| crystal | theory | average partial charge on carbon by Bader partitioning [e] | average partial charge on hydrogen by Bader partitioning [e] | average partial charge on oxygen by Bader partitioning [e] | average partial charge on nitrogen by Bader partitioning [e] |
|---|---|---|---|---|---|
| rhombohedral acetamide (C$_2$H$_5$NO) | r²SCAN+rVV10 | 0.74 | 0.23 | -1.28 | -1.37 |